First-principles data

DFT-HSE06 predicts that near-interfacial V_O in an amorphous Al2O3/InGa3Zn2O8 bilayer, both layers amorphous (a-Al2O3 side of interface 1, d = 5.2 Å) (remark: one site in one model; one charge is only metastable; a lower structure may be missing; this method missed its lab check) has a +2/+1 trap level above the valence band edge of amorphous InGa3Zn2O8 of 3.66 eV and a +2/0 trap level above the valence band edge of amorphous InGa3Zn2O8 of 3.64 eV.
DFT-HSE06 predicts that V_O with 2 added F near the a-HfO2/a-InGa3Zn2O8 interface (a-HfO2 side of interface 2, d = 0.1 Å) (remark: one site in one model; a metastable level; includes a wider rearrangement of the stack; this method missed its lab check) has a +2/+1 trap level above the valence band edge of amorphous InGa3Zn2O8 of 1.30 eV and a +1/0 trap level above the valence band edge of amorphous InGa3Zn2O8 of 1.03 eV.